DFT results

Q: What does r2SCAN+rVV10 give for a (10-14)-oriented surface of AcPaO4 (R-3m, No. 166)?
A: The valence band maximum below the vacuum level is 5.3 eV.

Q: What does DD-RSH-CAM with spin-orbit coupling give for NaYO2 (R-3m, No. 166)?
A: The calculated bandgap is 7.7 eV.

Q: What does PBEsol give for Si: the Si(001) surface with 2 C and 1 O added, structure cf1a41?
A: The net change in energy since the start is -2.16 eV.

Q: What does r²SCAN give for Tl3ZnF5 (P1, No. 1)?
A: The heat of formation is -2.1 eV atom⁻¹.

Q: What does GGA-PBE give for a (100)-oriented surface of B2 HfPt?
A: The surface formation energy is 1.4 J/m².

Q: What does r2SCAN give for GaP, doped with 10^17.2 cm⁻³ Zn, grown at 900 °C with anion share 0.3 and 10^−2 bar of hydrogen, annealed at 500 °C (remark: an upper limit)?
A: The common logarithm of the compensating charge per cubic centimetre is 12.

Q: What does HSE give for Rb2CaHf11N16 (P-3m1, No. 164)?
A: The calculated bandgap is 2.6 eV.

Q: What does r²SCAN give for Cs2Pt3CdTl4 (R-3m)?
A: The net spin moment is 0.0 μ_B/atom.

Task: estimate the optB86b-vdW result for CdI2-type ZrTe2.
Answer: atomic volume 30 Å³/atom

Task: estimate the r2SCAN+rVV10 result for a (0001)-oriented surface of ilmenite-type ZnSnO3.
Answer: semi-local DFT ionization potential (IP) 7.04 eV and CBM depth below vacuum (semi-local functional) 4.84 eV

Q: What does r2SCAN+rVV10 give for Sr2ThC6 (P21/c, No. 14)?
A: The density ρ is 4.97 g cm⁻³, the signed distance to the hull of all other phases (positive above) is 16 meV atom⁻¹, the E_coh is 6.49 eV atom⁻¹ and the density of states at the Fermi level is 0.18 per eV per atom.

Q: What does r²SCAN give for Ba2ScInO5 (P4/nmm, No. 129)?
A: The net spin moment is 0.0 μ_B/atom.